Calculated properties

We ran r²SCAN on InAgS$_2$ [P3m1] and found that its elastic tensor component C$_{33}$ is 141.2 GPa, its elastic tensor component C$_{44}$ is 9.15 GPa, its Poisson's ratio from the Hill-averaged bulk and shear moduli is 0.388, its aggregate compressional wave velocity V$_P$ is 4.153 km/s, its shear sound speed (polycrystalline) is 1.779 km/s and its Debye temperature from elastic constants is 214.7 K. As measured, InAgS2 (chalcopyrite, I-42d) has a Debye temperature of 201 K.

We ran GGA-PBEsol on Pd$_2$V$_2$C [R$\bar{3}$m] and found that its elastic tensor component C$_{33}$ is 382.7 GPa, its elastic tensor component C$_{44}$ is 75.95 GPa, its direction-averaged Drude plasma frequency is 4.861 eV, its free-carrier plasma energy in the ab plane is 5.630 eV, its Drude plasma energy ħω_p along the c axis is 2.737 eV and its direction-averaged resistivity scaling figure of merit (ρ$_{0λ}$) is 7.252 10⁻¹⁶ Ω m².

When AuY$_2$O$_2$ [I4/mmm] is calculated with GGA-PBEsol, the elastic tensor component C$_{33}$ is 145.6 GPa, the elastic tensor component C$_{44}$ is 17.74 GPa, the direction-averaged Drude plasma frequency is 4.094 eV, the free-carrier plasma energy in the ab plane is 4.999 eV, the Drude plasma energy ħω_p along the c axis is 0.540 eV and the direction-averaged resistivity scaling figure of merit (ρ$_{0λ}$) is 22.76 10⁻¹⁶ Ω m².

When Al$_2$SrS$_4$ [I422] is calculated with GGA-PBEsol, the elastic tensor component C$_{33}$ is 127.4 GPa, the elastic tensor component C$_{44}$ is 25.34 GPa, the Poisson's ratio from the Hill-averaged bulk and shear moduli is 0.240, the aggregate compressional wave velocity V$_P$ is 5.109 km/s, the shear sound speed (polycrystalline) is 2.988 km/s and the Debye temperature from elastic constants is 348.3 K.

When Pd$_2$TaP$_2$ [P$\bar{3}$m1] is calculated with GGA-PBEsol, the elastic tensor component C$_{33}$ is 234.1 GPa, the elastic tensor component C$_{44}$ is 57.42 GPa, the direction-averaged Drude plasma frequency is 5.145 eV, the free-carrier plasma energy in the ab plane is 4.951 eV, the Drude plasma energy ħω_p along the c axis is 5.511 eV and the direction-averaged resistivity scaling figure of merit (ρ$_{0λ}$) is 11.27 10⁻¹⁶ Ω m².

When WNbC [P-3m1] is calculated with GGA-PBEsol, the elastic tensor component C$_{33}$ is 501.9 GPa, the elastic tensor component C$_{44}$ is 132.1 GPa, the direction-averaged Drude plasma frequency is 5.300 eV, the free-carrier plasma energy in the ab plane is 5.229 eV, the Drude plasma energy ħω_p along the c axis is 5.441 eV and the direction-averaged resistivity scaling figure of merit (ρ$_{0λ}$) is 10.93 10⁻¹⁶ Ω m².

We ran GGA-PBEsol on Pd5In [P-6m2] and found that its elastic tensor component C$_{33}$ is 291.9 GPa, its elastic tensor component C$_{44}$ is 47.77 GPa, its direction-averaged Drude plasma frequency is 3.919 eV, its free-carrier plasma energy in the ab plane is 4.244 eV, its Drude plasma energy ħω_p along the c axis is 3.172 eV and its direction-averaged resistivity scaling figure of merit (ρ$_{0λ}$) is 10.23 10⁻¹⁶ Ω m².

When Zn$_2$OsY$_3$ [P4/mmm] is calculated with optB88-vdW, the elastic tensor component C$_{33}$ is 96.60 GPa, the elastic tensor component C$_{44}$ is 46.55 GPa, the Poisson's ratio from the Hill-averaged bulk and shear moduli is 0.291, the aggregate compressional wave velocity V$_P$ is 4.153 km/s, the shear sound speed (polycrystalline) is 2.254 km/s and the Debye temperature from elastic constants is 268.1 K.

When ordered Rb$_2$S$_{0.5}$Se$_{0.5}$ [P4/mmm] is calculated with GGA-PBEsol, the elastic tensor component C$_{33}$ is 29.38 GPa, the elastic tensor component C$_{44}$ is 6.47 GPa, the Poisson's ratio from the Hill-averaged bulk and shear moduli is 0.303, the aggregate compressional wave velocity V$_P$ is 2.906 km/s, the shear sound speed (polycrystalline) is 1.546 km/s and the Debye temperature from elastic constants is 150.7 K.

We ran GGA-PBEsol on V$_2$TiTa$_3$N$_6$ [P$\bar{6}$] and found that its elastic tensor component C$_{33}$ is 662.6 GPa, its elastic tensor component C$_{44}$ is 173.4 GPa, its Poisson's ratio from the Hill-averaged bulk and shear moduli is 0.247, its aggregate compressional wave velocity V$_P$ is 7.144 km/s, its shear sound speed (polycrystalline) is 4.139 km/s and its Debye temperature from elastic constants is 629.4 K.

When NbW$_2$B$_2$ [P4/mbm] is calculated with GGA-PBEsol, the elastic tensor component C$_{33}$ is 548.1 GPa, the elastic tensor component C$_{44}$ is 204.7 GPa, the Poisson's ratio from the Hill-averaged bulk and shear moduli is 0.252, the aggregate compressional wave velocity V$_P$ is 6.415 km/s, the shear sound speed (polycrystalline) is 3.695 km/s and the Debye temperature from elastic constants is 538.2 K.

When PbNb2GaSb2 [P-4m2] is calculated with GGA-PBEsol, the elastic tensor component C$_{33}$ is 258.6 GPa, the elastic tensor component C$_{44}$ is 75.69 GPa, the Poisson's ratio from the Hill-averaged bulk and shear moduli is 0.233, the aggregate compressional wave velocity V$_P$ is 4.870 km/s, the shear sound speed (polycrystalline) is 2.875 km/s and the Debye temperature from elastic constants is 346.8 K.

We ran GGA-PBEsol on V$_2$Nb$_4$CN$_5$ [P3m1] and found that its elastic tensor component C$_{33}$ is 671.6 GPa, its elastic tensor component C$_{44}$ is 166.1 GPa, its Poisson's ratio from the Hill-averaged bulk and shear moduli is 0.259, its aggregate compressional wave velocity V$_P$ is 8.659 km/s, its shear sound speed (polycrystalline) is 4.941 km/s and its Debye temperature from elastic constants is 762.3 K.

We ran HISS on AlSiS$_3$ [P$\bar{3}$1m] and found that its elastic tensor component C$_{33}$ is 112.8 GPa, its elastic tensor component C$_{44}$ is 42.20 GPa, its max. Γ phonon freq. (computed cell) is 544.2 cm⁻¹, its Poisson's ratio from the Hill-averaged bulk and shear moduli is 0.236, its aggregate compressional wave velocity V$_P$ is 7.483 km/s and its shear sound speed (polycrystalline) is 4.398 km/s.

When Al$_2$CaSb$_2$ [R$\bar{3}$m] is calculated with GGA-PBEsol, the elastic tensor component C$_{33}$ is 69.36 GPa, the elastic tensor component C$_{44}$ is 27.56 GPa, the Poisson's ratio from the Hill-averaged bulk and shear moduli is 0.268, the aggregate compressional wave velocity V$_P$ is 4.571 km/s, the shear sound speed (polycrystalline) is 2.575 km/s and the Debye temperature from elastic constants is 280.9 K.

We ran GGA-PBEsol on GaRh$_6$Hf [P4/mmm] and found that its elastic tensor component C$_{33}$ is 332.1 GPa, its elastic tensor component C$_{44}$ is 153.5 GPa, its Poisson's ratio from the Hill-averaged bulk and shear moduli is 0.320, its aggregate compressional wave velocity V$_P$ is 5.482 km/s, its shear sound speed (polycrystalline) is 2.823 km/s and its Debye temperature from elastic constants is 388.5 K.

We ran GGA-PBEsol on Ca2Y4SO7 [R3m] and found that its elastic tensor component C$_{33}$ is 181.2 GPa, its elastic tensor component C$_{44}$ is 29.17 GPa, its Poisson's ratio from the Hill-averaged bulk and shear moduli is 0.344, its aggregate compressional wave velocity V$_P$ is 6.011 km/s, its shear sound speed (polycrystalline) is 2.933 km/s and its Debye temperature from elastic constants is 386.1 K.

We ran GGA-PBEsol on Li$_5$PSe [P4/mmm] and found that its elastic tensor component C$_{33}$ is 67.78 GPa, its elastic tensor component C$_{44}$ is 47.97 GPa, its Poisson's ratio from the Hill-averaged bulk and shear moduli is 0.160, its aggregate compressional wave velocity V$_P$ is 6.132 km/s, its shear sound speed (polycrystalline) is 3.900 km/s and its Debye temperature from elastic constants is 519.1 K.

When TaVN2 [P321] is calculated with GGA-PBEsol, the elastic tensor component C$_{33}$ is 677.4 GPa, the elastic tensor component C$_{44}$ is 185.0 GPa, the Poisson's ratio from the Hill-averaged bulk and shear moduli is 0.260, the aggregate compressional wave velocity V$_P$ is 7.261 km/s, the shear sound speed (polycrystalline) is 4.134 km/s and the Debye temperature from elastic constants is 630.2 K.

When PdCu$_2$Ir$_2$ [R$\bar{3}$m] is calculated with GGA-PBEsol, the elastic tensor component C$_{33}$ is 394.5 GPa, the elastic tensor component C$_{44}$ is 81.49 GPa, the Poisson's ratio from the Hill-averaged bulk and shear moduli is 0.308, the aggregate compressional wave velocity V$_P$ is 5.048 km/s, the shear sound speed (polycrystalline) is 2.657 km/s and the Debye temperature from elastic constants is 373.8 K.

We ran GGA-PBEsol on V$_2$ZrB$_6$ [P6/mmm] and found that its elastic tensor component C$_{33}$ is 444.8 GPa, its elastic tensor component C$_{44}$ is 227.2 GPa, its Poisson's ratio from the Hill-averaged bulk and shear moduli is 0.169, its aggregate compressional wave velocity V$_P$ is 10.23 km/s, its shear sound speed (polycrystalline) is 6.459 km/s and its Debye temperature from elastic constants is 1035 K.

We ran rVV10 on Nb4S5Se3 [P3m1] and found that its elastic tensor component C$_{33}$ is 49.30 GPa, its elastic tensor component C$_{44}$ is 3.71 GPa and its Poisson's ratio from the Hill-averaged bulk and shear moduli is 0.333.

We ran GGA-PBEsol on Nb$_2$BP [P6$_3$/mmc] and found that its elastic tensor component C$_{33}$ is 413.9 GPa, its elastic tensor component C$_{44}$ is 213.7 GPa, its Poisson's ratio from the Hill-averaged bulk and shear moduli is 0.227, its aggregate compressional wave velocity V$_P$ is 7.814 km/s, its shear sound speed (polycrystalline) is 4.646 km/s and its Debye temperature from elastic constants is 638.0 K.

We ran HSE on LaIrGa3 [I4mm] and found that its elastic tensor component C$_{33}$ is 148.8 GPa, its elastic tensor component C$_{44}$ is 33.56 GPa, its Poisson's ratio from the Hill-averaged bulk and shear moduli is 0.347, its aggregate compressional wave velocity V$_P$ is 3.873 km/s, its shear sound speed (polycrystalline) is 1.873 km/s and its Debye temperature from elastic constants is 230.8 K.

We ran GGA-PBEsol on CuMgAs [P6$_3$/mmc] and found that its elastic tensor component C$_{33}$ is 86.47 GPa, its elastic tensor component C$_{44}$ is 11.24 GPa, its Poisson's ratio from the Hill-averaged bulk and shear moduli is 0.368, its aggregate compressional wave velocity V$_P$ is 4.494 km/s, its shear sound speed (polycrystalline) is 2.053 km/s and its Debye temperature from elastic constants is 269.0 K.

When ordered Cd$_{0.5}$Zn$_{0.5}$Se$_{0.25}$Te$_{0.75}$ [R3m] is calculated with GGA-PBEsol, the elastic tensor component C$_{33}$ is 85.55 GPa, the elastic tensor component C$_{44}$ is 15.24 GPa, the Poisson's ratio from the Hill-averaged bulk and shear moduli is 0.332, the aggregate compressional wave velocity V$_P$ is 3.479 km/s, the shear sound speed (polycrystalline) is 1.743 km/s and the Debye temperature from elastic constants is 188.4 K.

We ran GGA-PBEsol on CuWTi [P4/nmm] and found that its elastic tensor component C$_{33}$ is 316.1 GPa, its elastic tensor component C$_{44}$ is 86.96 GPa, its direction-averaged Drude plasma frequency is 4.535 eV, its free-carrier plasma energy in the ab plane is 4.933 eV, its Drude plasma energy ħω_p along the c axis is 3.610 eV and its direction-averaged resistivity scaling figure of merit (ρ$_{0λ}$) is 11.20 10⁻¹⁶ Ω m².

We ran GGA-PBEsol on Al$_2$GaHf [P4/mmm] and found that its elastic tensor component C$_{33}$ is 155.2 GPa, its elastic tensor component C$_{44}$ is 63.33 GPa, its direction-averaged Drude plasma frequency is 7.315 eV, its free-carrier plasma energy in the ab plane is 7.273 eV, its Drude plasma energy ħω_p along the c axis is 7.398 eV and its direction-averaged resistivity scaling figure of merit (ρ$_{0λ}$) is 8.770 10⁻¹⁶ Ω m².

When Ag$_2$Au$_4$Y [I4/mmm] is calculated with GGA-PBEsol, the elastic tensor component C$_{33}$ is 210.2 GPa, the elastic tensor component C$_{44}$ is 19.20 GPa, the Poisson's ratio from the Hill-averaged bulk and shear moduli is 0.394, the aggregate compressional wave velocity V$_P$ is 3.493 km/s, the shear sound speed (polycrystalline) is 1.463 km/s and the Debye temperature from elastic constants is 185.4 K.

When Cs$_2$FCl [R$\bar{3}$m] is calculated with GGA-PBEsol, the elastic tensor component C$_{33}$ is 29.16 GPa, the elastic tensor component C$_{44}$ is 12.80 GPa, the Poisson's ratio from the Hill-averaged bulk and shear moduli is 0.313, the aggregate compressional wave velocity V$_P$ is 2.718 km/s, the shear sound speed (polycrystalline) is 1.417 km/s and the Debye temperature from elastic constants is 147.4 K.

We ran GGA-PBEsol on V$_2$Ta$_2$CN [P$\bar{3}$m1] and found that its elastic tensor component C$_{33}$ is 461.9 GPa, its elastic tensor component C$_{44}$ is 100.8 GPa, its direction-averaged Drude plasma frequency is 4.018 eV, its free-carrier plasma energy in the ab plane is 4.006 eV, its Drude plasma energy ħω_p along the c axis is 4.042 eV and its direction-averaged resistivity scaling figure of merit (ρ$_{0λ}$) is 13.10 10⁻¹⁶ Ω m².

We ran GGA-PBEsol on Pd$_3$Ca$_2$As [R$\bar{3}$m] and found that its elastic tensor component C$_{33}$ is 165.7 GPa, its elastic tensor component C$_{44}$ is 24.12 GPa, its Poisson's ratio from the Hill-averaged bulk and shear moduli is 0.332, its aggregate compressional wave velocity V$_P$ is 4.568 km/s, its shear sound speed (polycrystalline) is 2.289 km/s and its Debye temperature from elastic constants is 290.1 K.